DFT results

When PbCaZrTiO6 (F-43m) is calculated with DFT-PBEsol (remark: doubtful), the hole conductivity effective mass (directional harmonic mean) is 1.435 mₑ.
We ran PET-OMat-S (machine-learned potential) on Mg2TlInH6 (P4/mmm) (+3.6% biaxial strain in the (100) plane) and found that its volume is 13.6 A^3/atom.
When Pb3Zr2S7 (I4/mmm) is calculated with PET-OMat-S (machine-learned potential), the volume is 25.6 A^3/atom.
When Lu3Gd2Tl3 (P6_3/mcm) is calculated with PBE+U, the formation energy from the elements is -0.24 eV atom⁻¹.